According to DD-PBE0 on HSE06 geometries, Zn on Al's site in wurtzite AlN in P63mc (charge +1, spin 1, about Cs symmetry, nucleus: Al with 4 N at 1.88 to 1.89 Å, 3.74 Å from the atom with the most spin, mean of 2 alike) (remark: the isotropic part lacks core polarization) has an isotropic hyperfine parameter a for ²⁷Al of -4.32 MHz and a b(²⁷Al) = (A∥ − A_iso)/2 of 0.80 MHz. At the DD-PBE0 on HSE06 geometries level, interstitial Ta in α-Al2O3 in R-3c (charge +1, spin 1, about S6 symmetry, nucleus: Al with 6 O at 1.85 to 1.98 Å, 5.15 Å from the atom with the most spin, mean of 6 alike) (remark: the isotropic part lacks core polarization) shows an isotropic hyperfine parameter a for ²⁷Al of 0.58 MHz and a b(²⁷Al) = (A∥ − A_iso)/2 of 0.19 MHz.